Simulation summary

When the reaction N-H* + N-SiH2(NEt2)* → (N)2SiH2* + HNEt2 (later ligand exchange; following N-H* + SiH2(NEt2)2 → N-SiH2(NEt2)* + HNEt2; the grafted Si is bonded to one NH of the surface) on β-Si3N4(0001) with 6.0 NH2 and 6.0 NH per nm² (1.50 nm² cell) is calculated with rev-vdW-DF2//r2SCAN+rVV10 (remark: not checked against measurements), the energy of reaction to the separated products is 0.65 eV, the ΔE_rxn (adsorbed products, before desorption) is 0.31 eV and the energy cost of desorbing the gaseous product from the surface is 0.34 eV.
When a Si atom (bonded to 1 H at 1.47 Å, 2 O at 1.62 to 1.63 Å and 1 Si at 2.39 Å; bonded to the added H; 0.1 Å into the amorphous SiO2 from the Si/SiO2 interface at the channel's upper face) at interstitial H (charge +1; 1.3 Å into the amorphous SiO2 from the Si/SiO2 interface at the channel's upper face) in a stack of (001) silicon with HfO2 over an interlayer of SiO2 is calculated with hybrid DFT (HSE06) (remark: one small model of the interface), the q_IAO(Si) in the ground state is 1.14 e.
We ran ωB97M-V/SMD//B3LYP-D4 on the aqueous reaction of H2SO4 with Si(NHSiH3)2F–NHSiH3 (a molecular model of silicon nitride) to cleave the Si–N linkage (3 further explicit waters, etchant at 1 mol/L, its parts already together, a second alternative to the lowest path found, associative path) (remark: this method missed its lab check; rough, as a constrained structure stands in for a saddle; ωB97M-V's Si-N barriers are far below those from measured etch rates) and found that its ΔG‡ at 25 °C (maximum rise in G from the reactants or any prior minimum) is 41.6 kJ mol⁻¹.
When the decomposition of the OH adsorbate to H and O adatoms on mixed Co/Si-terminated CoSi(100) is calculated with RPBE//rev-vdW-DF2 (remark: not checked against measurements), the reaction energy at infinite separation of the adsorbed species is 0.38 eV.
We ran a collision-limit estimate on ωB97M-V//PBE0-D3(BJ) on the gas-phase reaction SiCl3(OSiH3) → SiCl3 + OSiH3 (remark: not checked against measurements) and found that its log10 of the upper-bound first-order rate constant (s⁻¹) in the high-pressure limit at 200 °C is -43.2, its log10 of the upper-bound first-order rate constant (s⁻¹) in the high-pressure limit at 300 °C is -32.3 and its log10 of the upper-bound first-order rate constant (s⁻¹) in the high-pressure limit at 400 °C is -24.7.
We ran DFT (r2SCAN) on Pt_Rh at the (111) CTB in Rh (Fm-3m) and found that its Bader charge on Pt at the site closest to the fault plane is -0.33 e, its dNN(Pt), site closest to fault plane is 2.703 Å, its net atomic charge of Pt from Bader analysis, far from the fault is -0.32 e, its distance between Pt and its closest neighboring atom, far from the fault is 2.706 Å and its relaxation volume far from the fault is 1.6 Å3.
We ran DFT (r2SCAN) on an O atom (bonded to 1 In and 2 Zn; 3.77 Å from the defect) at an O vacancy (charge 0; the missing O was bonded to 1 In and 2 Ga; nearest metals Ga at 1.5 Å, Ga at 1.7 Å, In at 2.4 Å, In at 3.2 Å and Ga at 3.6 Å) in InGaZnO4 quenched into the amorphous state at 3 K ps⁻¹ (remark: such values missed their lab check; a learned potential made the glass) and found that its ¹⁷O C_Q is 1.35 MHz and its EFG asymmetry parameter η is 0.75.
When H_i in a-Ga2O3 (simulation cell of 180 atoms, sample ID 5) is calculated with DD-PBE0 (remark: a learned potential made the glass; the activation energy is too high, to judge by measurements; the highest saddle's energy is only estimated), the percolation barrier for migration, referenced to the deepest site, charge +1 is 1.45 eV.